DFT results

crystal & space group & system & method & result \\
\hline
Ca$_{2}$SnGeSe$_{4}$ & P2/m & (001) biaxial strain, ε = -1.5% & MACE-MPA-0 (machine-learned potential) & E(ε) − E(0) 2.997 meV per atom; mean in-plane normal stress in the tension-positive convention -1.222 GPa \\
InGa2BSb4 & Pm & +2% biaxial strain in the (001) plane & DFT (r2SCAN) & E(ε) − E(0) 7.780 meV per atom; mean in-plane normal stress in the tension-positive convention 2.191 GPa \\
yttrium scandium indium nitride (YScIn$_{2}$N$_{4}$) & P2/m & +2.4% biaxial (001) strain at constant perpendicular cell length & DFT-PBEsol & E(ε) − E(0) 18.52 meV per atom; mean in-plane normal stress in the tension-positive convention 9.627 GPa \\
lead aluminum tantalum oxide (Pb$_{2}$AlTaO$_{6}$) & Fm-3m & (001) biaxial strain, ε = -3% & OFR2 & E(ε) − E(0) 23.97 meV per atom; mean in-plane normal stress in the tension-positive convention -11.02 GPa \\
Cd$_{6}$Te$_{5}$Se & Cm & (010) biaxial strain, ε = +2.25% & DFT (r2SCAN) & E(ε) − E(0) 6.870 meV per atom; mean in-plane normal stress in the tension-positive convention 1.441 GPa \\
4H-zinc(II) sulfide & - & ε = +1.6% along [0001], all other strain components zero & WC & E(ε) − E(0) 2.331 meV per atom; axial stress under uniaxial loading (tensile positive) 2.259 GPa \\
InGa5P5Sb & P3m1 & -1.2% biaxial strain in the (0001) plane & SevenNet-0 (machine-learned potential) & E(ε) − E(0) 2.296 meV per atom; mean in-plane normal stress in the tension-positive convention -1.345 GPa \\
ordered Mg$_{0.75}$Zn$_{0.25}$O & P3m1 & (0001) biaxial strain, ε = -0.75% & DFT-PBEsol & E(ε) − E(0) 1.110 meV per atom; mean in-plane normal stress in the tension-positive convention -1.815 GPa \\
zinc-blende GaSb & F-43m & +2.4% shear strain between [001] and [110] & PET-OMAD-S (machine-learned potential) & E(ε) − E(0) 1.786 meV per atom; shear stress τ 0.835 GPa \\
lead diselenide (PbSe$_{2}$) & I4/mcm & +1.5% biaxial (001) strain at constant perpendicular cell length & DFT (LDA) & E(ε) − E(0) 4.912 meV per atom; mean in-plane normal stress in the tension-positive convention 2.000 GPa \\
Ge$_{3}$SeTe$_{2}$ & P3m1 & +2.4% biaxial (0001) strain at constant perpendicular cell length & DFT-PBEsol & E(ε) − E(0) 11.10 meV per atom; mean in-plane normal stress in the tension-positive convention 2.851 GPa \\
RbCdIrBr$_{4}$Cl$_{2}$ & C2 & +3.6% biaxial (100) strain at constant perpendicular cell length & MACE-MPA-0+D3(BJ) (machine-learned potential) & E(ε) − E(0) 7.731 meV per atom; mean in-plane normal stress in the tension-positive convention 0.972 GPa \\
FeSi-type ruthenium monosilicide & P2$_{1}$3 & (001) biaxial strain, ε = +2.25% & WC & E(ε) − E(0) 11.14 meV per atom; mean in-plane normal stress in the tension-positive convention 6.187 GPa \\
CdSnGeZnO$_{4}$ & Pm & +4.5% [010]/[001] shear strain & MACE-MPA-0 (machine-learned potential) & E(ε) − E(0) 1.597 meV per atom; shear stress τ 0.702 GPa \\
intermetallic TiIrRhPt & Pmmm & ε = +3% along [100], all other strain components zero & PET-OMAD-S (machine-learned potential) & E(ε) − E(0) 15.24 meV per atom; axial stress under uniaxial loading (tensile positive) 10.73 GPa \\
CdInGaSe$_{2}$Te$_{2}$ & C2 & +1.2% uniaxial strain parallel to [001] & r²SCAN+SOC & E(ε) − E(0) 0.402 meV per atom; axial stress under uniaxial loading (tensile positive) 0.346 GPa \\